PtSe₆Ti₃ in No. 148, neutral O in an interstitial position (Oᵢ), 30-atom cell, from the pure elements by r2SCAN → formation energy -1.09 eV
MnO₈Pt₃, neutral O vacancy (V_O) (next to 1 Mn and 2 Pt) in a sheet, 36-atom cell, from the pure elements by r²SCAN+rVV10 (remark: not the ground state) → formation energy 2.62 eV
Pt₂S₂Te₄Zr in No. 156, neutral antisite Te on the Zr sublattice (Te_Zr), 36-atom cell, from the pure elements by MS0 (remark: doubtful: it includes the strain energy of another functional's geometry) → formation energy 3.78 eV
ordered Si₀.₅Ge₀.₃₇₅Sn₀.₁₂₅ in No. 35, neutral Ge vacancy (V_Ge) (next to 1 Ge, 2 Si and 1 Sn), 32-atom cell, from the pure elements by BEEF-vdW (remark: doubtful: it includes the strain energy of another functional's geometry) → formation energy 1.84 eV
Nb₆PtV in No. 139, neutral antisite Nb on the Pt sublattice (Nb_Pt), 32-atom cell, from the pure elements by r²SCAN-L (remark: doubtful: it includes the strain energy of another functional's geometry) → formation energy 1.03 eV
Al₂As₄Ga₃Sb in No. 8, neutral Ga vacancy (V_Ga) (site 3 of 3), 30-atom cell, from the pure elements by r²SCAN+D4 (remark: doubtful: it includes the strain energy of another functional's geometry) → formation energy 3.02 eV
Ba3SeO6 in R-3, neutral Ba vacancy (9-fold site), 30-atom cell, from the pure elements by MACE-MPA-0 (machine-learned potential) → formation energy 6.32 eV
Ge7Si in Pm, neutral Si-on-Ge antisite (site 6 of 7), 32-atom cell, Si-rich by revTPSS (remark: doubtful: it includes the strain energy of another functional's geometry) → formation energy 0.06 eV
Ru2Cl5I in Amm2, neutral Ru vacancy, 32-atom cell, from the pure elements by r²SCAN+SOC (remark: doubtful: it includes the strain energy of another functional's geometry) → formation energy 2.13 eV
Rb2As2SSe3 in P1, neutral Se-on-S antisite, 32-atom cell, from the pure elements by LDA (remark: doubtful: it includes the strain energy of another functional's geometry) → formation energy 0.28 eV
CsGaH4 in Pnma, neutral Cs interstitial, 48-atom cell, from the pure elements by PBEsol → formation energy 1.52 eV
Ge₅SnTe₆ in No. 6, neutral Ge vacancy (V_Ge) (site 1 of 3), 24-atom cell, from the pure elements by r2SCAN (remark: doubtful) → formation energy 0.44 eV
Ag₂CuSe₄Sn in No. 82, neutral Sn vacancy (V_Sn), 32-atom cell, from the pure elements by PET-OMat-S (machine-learned potential) → formation energy 3.44 eV
BaAu8Cu4 in C2/m, neutral Au vacancy (14-fold site), 26-atom cell, from the pure elements by r²SCAN-L (remark: doubtful: it includes the strain energy of another functional's geometry) → formation energy 0.38 eV
AgCl₆Cs₂Lu in No. 225, neutral Cs vacancy (V_Cs), 40-atom cell, from the pure elements by r2SCAN → formation energy 5.38 eV
K₂IrF₆ (potassium hexafluoroiridate(IV)) in No. 164, neutral interstitial F (Fᵢ), 27-atom cell, from the pure elements by r2SCAN → formation energy -0.63 eV
Ca₂MgP₃Pt₇ in No. 119, neutral interstitial Mg (Mgᵢ), 26-atom cell, from the pure elements by optB86b-vdW (remark: doubtful: it includes the strain energy of another functional's geometry) → formation energy -0.13 eV
InSb2O4Br in P4/mmm, neutral H interstitial, 32-atom cell, from the pure elements by r2SCAN → formation energy 1.99 eV
Cd2ZnSSe2 in Pm, neutral Cd vacancy (site 2 of 4), 48-atom cell, from the pure elements by PBEsol+D3(BJ) (remark: doubtful: it includes the strain energy of another functional's geometry) → formation energy 3.21 eV
ScHfZn2 in P4/mmm, neutral Zn-on-Hf antisite, 32-atom cell, from the pure elements by PBEsol → formation energy 0.52 eV
Al₂RhRu₂Ta in No. 99, neutral Rh vacancy (V_Rh) (site 1 of 2), 48-atom cell, from the pure elements by r²SCAN+SOC (remark: doubtful: it includes the strain energy of another functional's geometry) → formation energy 2.85 eV
Al₂C₃Nb₂Ti₃ in No. 166, neutral N in an interstitial position (Nᵢ), 40-atom cell, from the pure elements by PET-MAD-S 1.6 (machine-learned potential) → formation energy -0.90 eV
Ac₂MnO₂Se₂ in No. 2, neutral interstitial O (Oᵢ), 28-atom cell, from the pure elements by PBEsol → formation energy -1.24 eV
Pt₃Ru₅ in No. 35, neutral Pt vacancy (V_Pt) (site 2 of 2), 32-atom cell, Ru-rich by SOGGA (remark: doubtful: it includes the strain energy of another functional's geometry) → formation energy 2.50 eV
S₄Se₄SnW₃ in No. 6, neutral Se vacancy (V_Se) (site 1 of 4), 24-atom cell, from the pure elements by r2SCAN (remark: doubtful: it includes the strain energy of another functional's geometry) → formation energy 0.69 eV
LiBa3Nb2O9 in P-3m1, neutral He interstitial, 30-atom cell, from the pure elements by SevenNet-0 (machine-learned potential) (remark: doubtful: the cells may differ in a second way, such as a distortion that only some of them made, so their differences needn't come from the stated change) → formation energy 0.11 eV
LiH2SeI in Pmma, neutral Li interstitial, 40-atom cell, from the pure elements by PBEsol+D3(BJ) (remark: doubtful: it includes the strain energy of another functional's geometry) → formation energy -0.53 eV
ordered Sc₀.₆₂₅Al₀.₃₇₅N in No. 99, neutral N vacancy (V_N) (site 5 of 6), 32-atom cell, from the pure elements by PBEsol → formation energy 3.83 eV
C₂HfN₂Ti₃ in No. 123, neutral N vacancy (V_N) (next to 2 Hf and 4 Ti), 32-atom cell, from the pure elements by BLYP (remark: doubtful: it includes the strain energy of another functional's geometry) → formation energy 2.91 eV
AgScZn₂ in No. 216, neutral Zn vacancy (V_Zn) (next to 4 Sc and 4 Zn), 32-atom cell, from the pure elements by HSE06 (remark: doubtful: it includes the strain energy of another functional's geometry) → formation energy 0.82 eV
PbTe₂Zn, neutral Zn vacancy (V_Zn) in a sheet, 36-atom cell, from the pure elements by PBEsol → formation energy 1.45 eV
Tl2SnTe5 in Fmmm, neutral Te-on-Tl antisite (next to 12 Te and 2 Tl), 32-atom cell, from the pure elements by r²SCAN+SOC (remark: doubtful: it includes the strain energy of another functional's geometry) → formation energy 1.85 eV